Calculated properties

Within the study of a defect (r²SCAN, along one configuration coordinate), a nickel-for-copper substitution in NaCuBeSnS$_{4}$ (space group I$\bar{4}$) is found to have a full width at half-maximum (FWHM) of the defect-related PL band at 300 K of 0.27 eV and a Huang-Rhys factor of the defect of 6.7.
A rubidium-for-strontium substitution in BaSr$_{3}$Te$_{2}$Se$_{2}$ (space group R$\bar{3}$m) was studied in the study of a defect (r²SCAN, along one configuration coordinate), where its full width at half-maximum (FWHM) of the defect-related PL band at 300 K equals 0.31 eV and its Huang-Rhys factor of the defect equals 21.5.
Te on I's site in RbSr3AsI4 (space group P21/m) was studied in the study of a defect (r²SCAN, along one configuration coordinate), where its full width at half-maximum (FWHM) of the defect-related PL band at 300 K equals 0.40 eV and its Huang-Rhys factor of the defect equals 36.4.